Computed values

NiBe (Cmcm) by r²SCAN → elastic shear modulus 76 GPa, Young's modulus 200 GPa [lab value: NiBe (B2, Pm-3m): Young's modulus = 186 GPa]
Ca2Pt(OH)2S2 (C2/m) by r²SCAN → elastic shear modulus 22 GPa, Young's modulus 57 GPa
Ag7MnTiV7O8F32 (P1) by r²SCAN → elastic shear modulus 12 GPa, Young's modulus 32 GPa
FeIr4 (I4/m) by r²SCAN → elastic shear modulus 177 GPa, Young's modulus 449 GPa
Sr2Ru3O8 (C2/m) by r²SCAN → elastic shear modulus 30 GPa, Young's modulus 85 GPa
Co3Ni4Ga5 (P-3m1) by r²SCAN → elastic shear modulus 56 GPa, Young's modulus 153 GPa
Ba2FePdCuZnAs4 (Pccm) by r²SCAN → elastic shear modulus 26 GPa, Young's modulus 69 GPa
YPt8 (I4/mmm) by r²SCAN → elastic shear modulus 76 GPa, Young's modulus 205 GPa
Ag2ZnSiS4 (I-4) by r²SCAN+rVV10 → elastic shear modulus 16 GPa, Young's modulus 45 GPa
fluorite CdF2 by r²SCAN → elastic shear modulus 35 GPa, Young's modulus 94 GPa [lab value: shear modulus = 33.01 GPa (fluorite, 295 K, Hill average of single-crystal constants, ultrasonic pulse)]
W2B3 (P63/mmc) by r²SCAN → elastic shear modulus 165 GPa, Young's modulus 420 GPa
LiNd3CuHf(SO4)4(TeO3)4 (P1) by r²SCAN+U → elastic shear modulus 26 GPa, Young's modulus 65 GPa
Sn2NbO4 (P42/m) by r²SCAN → elastic shear modulus 21 GPa, Young's modulus 57 GPa
RuIrZn6 (Fm-3m) by r²SCAN → elastic shear modulus 49 GPa, Young's modulus 134 GPa
V3Fe3Si2 (R32) by r²SCAN → elastic shear modulus 109 GPa, Young's modulus 270 GPa
Y5MgAl3 (P63/mcm) by r²SCAN → elastic shear modulus 38 GPa, Young's modulus 92 GPa
Mg3Hg(SO4)4 (P-4m2) by r²SCAN → elastic shear modulus 28 GPa, Young's modulus 75 GPa
Be4ThN4 (I41/amd) by r²SCAN → elastic shear modulus 96 GPa, Young's modulus 246 GPa
Co3NiSi4 (R3) by r²SCAN → elastic shear modulus 119 GPa, Young's modulus 306 GPa
orthorhombic antiperovskite Ba3GeO by r²SCAN → elastic shear modulus 22 GPa, Young's modulus 56 GPa
HfTi2N3 (P-3m1) by r²SCAN → elastic shear modulus 186 GPa, Young's modulus 456 GPa
Ca6Mg2Sb2Te5 (R-3m) by r²SCAN+rVV10 → elastic shear modulus 28 GPa, Young's modulus 69 GPa
KZr2Se3S (Cmcm) by r²SCAN+rVV10 → elastic shear modulus 12 GPa, Young's modulus 31 GPa
Ti3In2Pb (Pmma) by r²SCAN → elastic shear modulus 47 GPa, Young's modulus 120 GPa
NdSmGa2O6 (P21/m) by r²SCAN → elastic shear modulus 90 GPa, Young's modulus 234 GPa
MoTeF10 (P21) by r²SCAN+rVV10 → elastic shear modulus 7 GPa, Young's modulus 17 GPa
Au2Cd3 (P-3m1) by r²SCAN → elastic shear modulus 17 GPa, Young's modulus 48 GPa
AlVO4 (Cmcm) by r²SCAN+rVV10 → elastic shear modulus 77 GPa, Young's modulus 190 GPa
Sc3Cu4Au (P4/mmm) by r²SCAN → elastic shear modulus 39 GPa, Young's modulus 104 GPa
Sc4Ti4N7 (R3m) by r²SCAN → elastic shear modulus 163 GPa, Young's modulus 394 GPa
BaSrSiO4 (P21/c) by r²SCAN → elastic shear modulus 46 GPa, Young's modulus 117 GPa
LiTiW3Si8N16 (P63/mmc) by r²SCAN → elastic shear modulus 77 GPa, Young's modulus 189 GPa